{"formula": "amorphous SiO2 with 4.1 OH per nm², carrying the product of O-H* + Mo(PhEt)2 → O-Mo(PhEt)(PhEt·H)*", "case": "reaction Mo(PhEt)(PhEt·H)* + H2 → MoH(PhEt)(PhEt·H)* + H* (with that H on an atom that held the fragment), 1.45 nm² cell, gas at 10 Pa", "xc": "transition-state theory on r2SCAN+rVV10", "remark": "not checked against measurements; a lower path may exist; a product has no bond to the surface, and might desorb; a structure isn't fully relaxed; one patch of a glass that a learned potential made; other bonds change too; the precursor's own reaction is doubtful; the saddle covers only part of the step; the slab has a lower form", "lg(k_rev/s⁻¹), T = 250 °C": 3.6}
{"formula": "CH2CHCH2O* → CH2CHCH2* + O* on Cu(111)", "xc": "harmonic transition-state theory on RPBE//rev-vdW-DF2", "log₁₀ of the forward rate constant kf (s⁻¹) at 200 °C": 6.0, "log₁₀ of the forward rate constant kf (s⁻¹) at 300 °C": 7.3, "log₁₀ of the forward rate constant kf (s⁻¹) at 400 °C": 8.2, "log10 of the reverse reaction rate per site in s⁻¹ at unit coverages and 300 °C": 8.9}